Within optB86b-vdW, the point defect N_{O} in tetragonal beryllium cadmium oxide (BeCdO2) in I-42d, #122 (N doping level: 12.5%) is found to have a net spin moment of the cell of 1 μB and a largest spin moment on one atom of 0.450 μB. Within r2SCAN+D3(BJ), the point defect Al_{In} in cubic intermetallic MgZrIrIn in F-43m, #216 (1/8 substitution) is found to have a calculated widest gap near the Fermi level of 0.863 eV and a calculated gap between filled and empty levels of 0.863 eV. rhombohedral intermetallic La6Al7 in R-3m, #166 was studied in BLYP (remark: doubtful: it includes the strain energy of another functional's geometry), where its formation energy equals -0.36 eV per atom. Within PBEsol, the point defect O_{i}^{×} in orthorhombic magnesium molybdenum oxide (MgMoO4) in Cmcm, #63 (36-site supercell, all Δμ = 0 relative to the elemental phases) is found to have a formation energy of 1.27 eV. A (100) slab of potassium gold bromide (KAuBr3) (around 11 Å in thickness, indices relative to the ordered structure's axes, outermost Br exchanged for Cl) was studied in PBEsol, where its mean distance to the nearest neighbour equals 2.585 Å and its height between the outermost atoms equals 10.24 Å. Within LDA, the point defect V_{O}^{×} (site 2 of 3) in orthorhombic barium tin oxide (BaSn2O3) in Pca21, #29 (24-site supercell, all Δμ = 0 relative to the elemental phases) (remark: doubtful: it includes the strain energy of another functional's geometry) is found to have a formation energy of 4.21 eV. Within PBEsol, VMo2CrN4 in P3m1 is found to have an elastic constant C33 of 830.3 GPa, an elastic constant C44 of 264.0 GPa, a Poisson's ratio (Hill average) of 0.222, a longitudinal speed of sound in a polycrystal of 9.378 km/s, a transverse speed of sound in a polycrystal of 5.609 km/s and an elastic Debye temperature of 888.8 K. Within SCAN, trigonal CrSe4Te2W2 in P3m1, #156 (remark: not the ground state; doubtful) is found to have a calculated widest gap near the Fermi level of 0.735 eV. Within LDA, a neutral In-on-Y antisite in Y3In3ZrTe8 in R-3m (30-atom cell) is found to have a calculated gap between filled and empty levels of 0.000 eV. The point defect Cd_{Sb} in tetragonal titanium palladium antimonide (TiPd5Sb) in P4/mmm, #123 (1/4 substitution) was studied in OFR2, where its density of states within about 0.4 eV of the Fermi level equals 0.468 states/eV per atom. The point defect V_{H}^{×} (1-fold site) in tetragonal potassium aluminum hydride (K2AlH5) in P4/mmm, #123 (calculated in a cell of 32 atoms) was studied in HSE06, where its calculated widest gap near the Fermi level equals 2.219 eV, its calculated gap between filled and empty levels equals 1.046 eV, its net spin moment of the cell equals 1 μB and its largest spin moment on one atom equals 0.035 μB. rhombohedral CF3Sc3 in R-3, #148 was studied in rVV10, where its elastic constant C33 equals 54.99 GPa, its elastic constant C44 equals 52.73 GPa and its Poisson's ratio (Hill average) equals 0.248.